DFT results

| Compound | Space group | Method | Colour parameter L* | Color coordinate a* | b* | C*_ab |
|---|---|---|---|---|---|---|
| Sc₈PTe₄S₃ | No. 166 | DFT (r2SCAN) | 67 | 3 | 15 | 15 |